Crystal, Symmetry, System, Theory, Remark, Energy of formation [eV]
anticotunnite Li2S, -, "neutral missing lithium atom (V_{Li}) (3-fold site), 48-atom simulation cell, Li-rich chemical potentials", r²SCAN, -, 3.3
ZnAl, P4/nmm, "neutral Al-on-Zn antisite, 32-atom cell, Al-rich", r²SCAN+rVV10, -, 0.1
Rh3Sn, P63/mmc, "neutral Rh-on-Sn antisite, 24-atom cell, Sn-rich", HSE, doubtful: it includes the strain energy of another functional's geometry, 3.0
AuBaIn3, #107, "neutral missing indium atom (V_{In}) (5-fold site), 25-atom supercell, referenced to the pure elements", r²SCAN+D4, -, 1.4
WRh3, C2/m, "neutral Rh vacancy (site 2 of 3), 32-atom cell, Rh-rich", HSE, doubtful: it includes the strain energy of another functional's geometry, 3.3
BLaPdPt3, #162, "neutral missing boron atom (V_{B}), 36-atom supercell, referenced to the pure elements", GGA-PBEsol, -, 0.8
Pd4Sc5Zn, #123, "neutral missing palladium atom (V_{Pd}) (site 2 of 2), 40-atom supercell, referenced to the pure elements", PET-OMAD-S (machine-learned potential), -, 2.4
Al4B3P3As4, R3m, "neutral P vacancy (site 1 of 3), 56-atom cell, from the pure elements", PET-OMat-S+D3(BJ) (machine-learned potential), -, 3.1
Hf3PtS4Se4, #8, "neutral missing sulfur atom (V_{S}) (site 1 of 4), 24-atom supercell, referenced to the pure elements", PET-OMAD-S+D3(BJ) (machine-learned potential), -, 2.3
Cl5Cs3Mn, #140, "neutral chlorine self-interstitial (Cl_{i}), 36-atom supercell, referenced to the pure elements", HSE, doubtful: it includes the strain energy of another functional's geometry, 0.3
In3Al2Sb5, Cm, "neutral In-on-Al antisite (site 1 of 2), 30-atom cell, from the pure elements", PET-MAD-S 1.6 (machine-learned potential), -, 0.0
Al3Pd2Sc3Si, #157, "neutral palladium-on-scandium antisite (Pd_{Sc}), 54-atom supercell, referenced to the pure elements", r²SCAN-L, doubtful: it includes the strain energy of another functional's geometry, 0.7
Cu3Te4Zn, #215, "neutral copper-on-tellurium antisite (Cu_{Te}), 32-atom supercell, referenced to the pure elements", HSE, doubtful: it includes the strain energy of another functional's geometry, 2.0
Cu6LaPd6, #12, "neutral missing copper atom (V_{Cu}) (site 2 of 2), 26-atom supercell, referenced to the pure elements", BEEF-vdW, doubtful: it includes the strain energy of another functional's geometry, 0.9
CuHf4Pd, #65, "neutral palladium-on-copper antisite (Pd_{Cu}), 36-atom supercell, referenced to the pure elements", PET-MAD-S 1.6 (machine-learned potential), -, -1.1
FePt14Ta, #123, "neutral iron-on-platinum antisite (Fe_{Pt}) (site 3 of 5), 32-atom supercell, referenced to the pure elements", SevenNet-0 (machine-learned potential), -, -0.1
CuIn4Pd15, #123, "neutral missing palladium atom (V_{Pd}) (site 6 of 6), 40-atom supercell, referenced to the pure elements", PET-OMat-S (machine-learned potential), -, 1.0
Mo12PtSi3, #47, "neutral missing molybdenum atom (V_{Mo}) (site 3 of 5), 32-atom supercell, referenced to the pure elements", PET-MAD-S 1.6 (machine-learned potential), -, 2.5
BiPt2Sb, #187, "neutral platinum self-interstitial (Pt_{i}), 32-atom supercell, referenced to the pure elements", GGA-PBEsol, -, 1.0
HgMnSe2, #194, "neutral missing mercury atom (V_{Hg}), 32-atom supercell, referenced to the pure elements", GGA-PBEsol, -, 0.2
CoPd2Sc4Zn, #166, "neutral missing palladium atom (V_{Pd}), 32-atom supercell, referenced to the pure elements", r²SCAN+rVV10, -, 2.2
Nb9Ta2, #12, "neutral missing niobium atom (V_{Nb}) (site 3 of 5), 33-atom simulation cell, Nb-rich chemical potentials", HSE, doubtful: it includes the strain energy of another functional's geometry, 3.1
Ca3Ir2B, C2/c, "neutral Ca-on-Ir antisite, 24-atom cell, from the pure elements", PET-OMAD-S (machine-learned potential), -, 2.7
Mo2Al, P-3m1, "neutral Al-on-Mo antisite, 27-atom cell, Al-rich", LDA, doubtful: it includes the strain energy of another functional's geometry, -0.2
CdHg2S6Zn3, #156, "neutral cadmium self-interstitial (Cd_{i}), 48-atom supercell, referenced to the pure elements", r²SCAN, -, 0.9
Au5In2Pd, #55, "neutral missing palladium atom (V_{Pd}), 32-atom supercell, referenced to the pure elements", PET-OMAD-S (machine-learned potential), -, 0.8
AlBInSb3, #44, "neutral antimony-on-aluminum antisite (Sb_{Al}), 30-atom supercell, referenced to the pure elements", OFR2, doubtful: it includes the strain energy of another functional's geometry, 1.9
SrAlSiN3, P21, "neutral Si vacancy, 48-atom cell, from the pure elements", GGA-PBEsol, -, 11.1
Pt3Si2Sr, #194, "neutral oxygen at an interstitial site (O_{i}), 36-atom supercell, referenced to the pure elements", HSE, doubtful: it includes the strain energy of another functional's geometry, -3.0
GeNSr2Zn, #2, "neutral missing germanium atom (V_{Ge}), 30-atom supercell, referenced to the pure elements", PET-MAD-S 1.6 (machine-learned potential), -, 0.3
Sc2In3Ga3N8, Cm, "neutral Sc vacancy (site 2 of 2), 32-atom cell, from the pure elements", r²SCAN+rVV10, doubtful: it includes the strain energy of another functional's geometry, 9.7
BBe2H3O5, #1, "neutral missing beryllium atom (V_{Be}) (site 1 of 2), 33-atom supercell, referenced to the pure elements", SevenNet-l3i5+D3(BJ) (machine-learned potential), -, 9.2